Computed values

Compound, Symmetry, Case, Theory, Remark, Result
hexagonal GdInO3, -, "zirconium dopant on an indium site, 1 in every 6 substituted", PBEsol, doubtful, total magnetization of the cell 41.62 μ_B; highest spin moment of any atom 6.865 μ_B
wurtzite CdTe, #186, "tantalum dopant on a cadmium site, 1 in every 18 substituted", TASK, "doubtful: the moment doesn't fit the electron count, so bands are partly filled on this k-mesh", total magnetization of the cell 2.763 μ_B; highest spin moment of any atom 1.792 μ_B
BaNi4O8, #166, "magnesium dopant on a nickel site (site 2 of 2), 1 in every 8 substituted", HSE06, -, total magnetization of the cell 2 μ_B
Rb2AsP2, #69, "neutral rubidium vacancy (8-fold site), 50 atoms/cell", B1WC, doubtful, total magnetization of the cell 1 μ_B
SrCaPt, F-43m, "neutral Pt vacancy, 48-atom cell", r2SCAN+rVV10, "doubtful: the moment doesn't fit the electron count, so bands are partly filled on this k-mesh", total magnetization of the cell 1.25 μ_B; highest spin moment of any atom 0.034 μ_B
TaMo2ReSe8, #25, "neutral molybdenum vacancy (site 1 of 2), 24 atoms/cell", r2SCAN+rVV10, doubtful, total magnetization of the cell 0.300 μ_B
chalcopyrite CuInSe2, -, "nickel dopant on a copper site, doped with 25% nickel", PBEsol, "doubtful: the moment doesn't fit the electron count, so bands are partly filled on this k-mesh", total magnetization of the cell 0.833 μ_B; highest spin moment of any atom 0.524 μ_B
TcCl3, #166, "iron dopant on a technetium site, 1 in every 6 substituted", PBE0-1/3, doubtful, total magnetization of the cell 1 μ_B